First-principles data

| Crystal | Symmetry | Theory | Remark | Net moment [μB/atom] |
|---|---|---|---|---|
| NaV8S10 | Pmm2 | r2SCAN | the magnetic order is undecided | 0.00 |
| Ca3CdS4 | Pm-3m | r2SCAN | - | 0.00 |
| La3CTe | Pnma | PBEsol | - | 0.00 |
| Co5Rh16Ge7 | P4/mmm | r2SCAN | - | 0.61 |
| In4Te3 (tetraindium tritelluride) | Pnnm | r²SCAN+rVV10 | - | 0.00 |
| LaGa6 | I4/mmm | r2SCAN | - | 0.00 |
| Y3C2 | C2/m | r2SCAN | the magnetic order is undecided | 0.20 |
| AgBi16Zr15O56 | P1 | r2SCAN | the magnetic order is undecided | 0.01 |